{"formula": "In4Te2SeS", "sg": "R3m", "case": "Bi substituting for Te (site 1 of 2), 1 in 8", "xc": "rVV10", "remark": "doubtful", "total magnetization of the cell [Bohr magnetons]": 0.485, "maximum atom-resolved spin moment [Bohr magnetons]": 0.137}
{"formula": "Al3InP2As2", "sg": "P3m1, #156", "case": "Se replacing P (next to 1 Al and 3 In), 1 out of 18", "xc": "HSE06 hybrid DFT", "remark": "doubtful", "total magnetization of the cell [Bohr magnetons]": 1}
{"formula": "WO3", "sg": "P63/mcm", "case": "N substituting for O (next to 1 W), 1 in 18", "xc": "SCAN+rVV10", "total magnetization of the cell [Bohr magnetons]": 1, "maximum atom-resolved spin moment [Bohr magnetons]": 0.533}
{"formula": "fergusonite LaNbO4", "sg": "C2/c", "case": "Ir substituting for Nb, 1 in 4", "xc": "DFT (PBEsol)", "total magnetization of the cell [Bohr magnetons]": 2}
{"formula": "Mo2W2S3Te5", "sg": "P3m1, #156", "case": "Sb replacing S (site 3 of 3), 1 out of 12", "xc": "r²SCAN+rVV10", "remark": "doubtful: the moment doesn't fit the electron count, so bands are partly filled on this k-mesh", "total magnetization of the cell [Bohr magnetons]": 0.736, "maximum atom-resolved spin moment [Bohr magnetons]": 0.083}
{"formula": "wolframite-type nickel tungsten oxide", "case": "Cu replacing Ni, 1 out of 4", "xc": "DFT (PBEsol)", "remark": "doubtful: the moment doesn't fit the electron count, so bands are partly filled on this k-mesh", "total magnetization of the cell [Bohr magnetons]": 5.782, "maximum atom-resolved spin moment [Bohr magnetons]": 1.441}
{"formula": "TiMgSiO5", "sg": "P1, #1", "case": "Cu replacing Mg (site 2 of 2), 1 out of 4", "xc": "r2SCAN meta-GGA", "total magnetization of the cell [Bohr magnetons]": 1, "maximum atom-resolved spin moment [Bohr magnetons]": 0.681}
{"formula": "melilite-type CoBa2Si2O7", "case": "Sr replacing Ba, Sr doping level: 12.5%", "xc": "DFT (PBEsol)", "total magnetization of the cell [Bohr magnetons]": 12, "maximum atom-resolved spin moment [Bohr magnetons]": 2.444}
{"formula": "In4TeSe2S", "sg": "Pm, #6", "case": "Ge replacing In (site 4 of 8), 1 out of 16", "xc": "rVV10", "remark": "doubtful: the moment doesn't fit the electron count, so bands are partly filled on this k-mesh", "total magnetization of the cell [Bohr magnetons]": 0.628, "maximum atom-resolved spin moment [Bohr magnetons]": 0.071}
{"formula": "Zn2CdMg3Se6", "sg": "Cm, #8", "case": "neutral Mg vacancy (site 3 of 3), 36-atom supercell", "xc": "r²SCAN+rVV10", "total magnetization of the cell [Bohr magnetons]": 2, "maximum atom-resolved spin moment [Bohr magnetons]": 0.288}
{"formula": "LiYS2", "sg": "I41/amd", "case": "neutral Y-on-Li antisite, 32-atom cell", "xc": "r²SCAN+rVV10", "remark": "doubtful: the moment doesn't fit the electron count, so bands are partly filled on this k-mesh", "total magnetization of the cell [Bohr magnetons]": 1.037, "maximum atom-resolved spin moment [Bohr magnetons]": 0.109}
{"formula": "ZrV2MnO6", "sg": "R3, #146", "case": "neutral Mn-on-Zr antisite, 40-atom supercell", "xc": "DFT (PBEsol)", "total magnetization of the cell [Bohr magnetons]": 1, "maximum atom-resolved spin moment [Bohr magnetons]": 4.063}
{"formula": "MoMg3O6", "sg": "R-3, #148", "case": "neutral Mg self-interstitial, 40-atom supercell", "xc": "r2SCAN meta-GGA", "total magnetization of the cell [Bohr magnetons]": 2}
{"formula": "V2AgNaO4F4", "sg": "P2/c, #13", "case": "Mo replacing vanadium, 1 out of 8", "xc": "r²SCAN+D3(BJ)", "total magnetization of the cell [Bohr magnetons]": 1, "maximum atom-resolved spin moment [Bohr magnetons]": 0.749}
{"formula": "Bi2Se3O10", "sg": "C2/c", "case": "Au substituting for Se (4-fold site), 1 in 6", "xc": "MS1", "total magnetization of the cell [Bohr magnetons]": 3, "maximum atom-resolved spin moment [Bohr magnetons]": 0.495}
{"formula": "tetrapotassium cadmium hexachloride", "sg": "R-3c, #167", "case": "neutral Cd-on-K antisite (8-fold site), 44-atom supercell", "xc": "Hartree-Fock", "total magnetization of the cell [Bohr magnetons]": 1, "maximum atom-resolved spin moment [Bohr magnetons]": 0.453}
{"formula": "La2MgBaO5", "sg": "Immm, #71", "case": "neutral La vacancy, 45-atom supercell", "xc": "DFT (PBEsol)", "total magnetization of the cell [Bohr magnetons]": 3, "maximum atom-resolved spin moment [Bohr magnetons]": 0.311}
{"formula": "BaSr3S4", "sg": "Cmmm", "case": "neutral S vacancy (next to 2 Ba and 4 Sr), 48-atom cell", "xc": "PBEsol+D3", "remark": "doubtful", "total magnetization of the cell [Bohr magnetons]": 0.000}
{"formula": "hafnium germanate", "sg": "I41/a, #88", "case": "Cu replacing Ge, 1 out of 4", "xc": "r²SCAN+rVV10", "total magnetization of the cell [Bohr magnetons]": 1, "maximum atom-resolved spin moment [Bohr magnetons]": 0.375}
{"formula": "SrCa2WN4", "sg": "Pmn21", "case": "K substituting for Sr, 1 in 4", "xc": "r2SCAN meta-GGA", "total magnetization of the cell [Bohr magnetons]": 1, "maximum atom-resolved spin moment [Bohr magnetons]": 0.169}
{"formula": "Cu2ZnI4", "sg": "I-42m", "case": "Cd substituting for Cu, 1 in 10", "xc": "PBEsol+SOC", "remark": "doubtful: the moment doesn't fit the electron count, so bands are partly filled on this k-mesh", "total magnetization of the cell [Bohr magnetons]": 0.741, "maximum atom-resolved spin moment [Bohr magnetons]": 0.201, "magnitude of the largest atomic orbital magnetic moment [Bohr magnetons]": 0.002}
{"formula": "CsAgPbF6", "sg": "P312", "case": "neutral F vacancy, 27-atom cell", "xc": "r2SCAN meta-GGA", "total magnetization of the cell [Bohr magnetons]": 1, "maximum atom-resolved spin moment [Bohr magnetons]": 0.564}
{"formula": "Ti3CrCN3", "sg": "R3m", "case": "Sn substituting for Ti (site 1 of 3), 16.7% Sn", "xc": "HSE06 hybrid DFT", "total magnetization of the cell [Bohr magnetons]": 5.016, "maximum atom-resolved spin moment [Bohr magnetons]": 2.493}
{"formula": "Zn3CdBe3S7", "sg": "R3m, #160", "case": "neutral Be vacancy (site 1 of 3), 42-atom supercell", "xc": "DFT-LDA", "remark": "doubtful: the moment doesn't fit the electron count, so bands are partly filled on this k-mesh", "total magnetization of the cell [Bohr magnetons]": 1.647, "maximum atom-resolved spin moment [Bohr magnetons]": 0.207}
{"formula": "IrCs3O4", "sg": "I4/mmm, #139", "case": "Cl replacing O, 1 out of 16", "xc": "r2SCAN meta-GGA", "total magnetization of the cell [Bohr magnetons]": 7, "maximum atom-resolved spin moment [Bohr magnetons]": 0.791}
{"formula": "Zn2Hg2S3Se", "sg": "Cm, #8", "case": "Bi replacing Se, 1 out of 4", "xc": "r2SCAN meta-GGA", "remark": "doubtful: the moment doesn't fit the electron count, so bands are partly filled on this k-mesh", "total magnetization of the cell [Bohr magnetons]": 0.778, "maximum atom-resolved spin moment [Bohr magnetons]": 0.188}
{"formula": "CdBeSe2", "sg": "P-4m2, #115", "case": "neutral Cd vacancy, 32-atom supercell", "xc": "r2SCAN meta-GGA", "total magnetization of the cell [Bohr magnetons]": 2, "maximum atom-resolved spin moment [Bohr magnetons]": 0.246}
{"formula": "CaOCl", "case": "neutral Cl vacancy in a sheet, 24-atom supercell", "xc": "r2SCAN meta-GGA", "total magnetization of the cell [Bohr magnetons]": 1, "maximum atom-resolved spin moment [Bohr magnetons]": 0.497}
{"formula": "LiNbO3-type ZnPbO3", "sg": "R3c", "case": "neutral Pb vacancy, 40-atom cell", "xc": "DFT (PBEsol)", "total magnetization of the cell [Bohr magnetons]": 3.989, "maximum atom-resolved spin moment [Bohr magnetons]": 0.337}
{"formula": "PdIrCs2O6", "sg": "P-3m1, #164", "case": "neutral Pd self-interstitial, 30-atom supercell", "xc": "r2SCAN meta-GGA", "remark": "not the ground state", "total magnetization of the cell [Bohr magnetons]": 9, "maximum atom-resolved spin moment [Bohr magnetons]": 1.114}
{"formula": "CdSbO3", "sg": "R3, #146", "case": "neutral Cd vacancy (site 2 of 2), 30-atom supercell", "xc": "vdW-DF-cx", "remark": "doubtful", "total magnetization of the cell [Bohr magnetons]": 0.250, "maximum atom-resolved spin moment [Bohr magnetons]": 0.063}
{"formula": "Cu2SiS3", "sg": "Cmc21", "case": "V substituting for Si, 1 in 6", "xc": "r2SCAN meta-GGA", "total magnetization of the cell [Bohr magnetons]": 1, "maximum atom-resolved spin moment [Bohr magnetons]": 1.202}